Calculated properties

We ran HSE06 on K7 O24 S6 Ta1 (space group R-3) and found that its calculated electronic band gap is 5.32 eV.

When ZnMnInS4 (space group Imma) is calculated with r2SCAN, the relative change in magnetic moment per unit volumetric strain, (dM/M)/(dV/V) is 0.41 and the bulk modulus B is 79.7 GPa.